Simulation summary

Calculations on CdMgTe2 (P-4m2, no. 115) with mBJ yield a conduction-band effective mass of 0.20 mₑ.

With GGA-PBEsol, we obtain for Li2NbO7SrTa (P4/mmm, no. 123) (m/n superlattice, m = 2, n = 2) a conduction-band effective mass of 0.41 mₑ.